DFT results

formula; system; method; remark; r(B_attacked–C_leaving) [Å]; B–H distance (attacked atom to the molecule's attacking atom) [Å]; distance of the transferred hydrogen from the incoming molecule's attacking hydrogen [Å]; d(C_leaving–H_transferred) [Å]
amorphous SiBCN with 8 at.% H (Si28B24N54C8H10 model); reaction B-C + H2 → B-H + H-C of one molecule with one B-C bond, at one 1.55 Å bond picked as typical, with the attacked B bonded to 2 N and 1 C, and the leaving C to 2 B and 2 Si at angles of 99°, 111° and 118° to the bond, in the product; r2SCAN+rVV10; the glass is a bond-switching model; 2.60; 1.20; 2.32; 1.06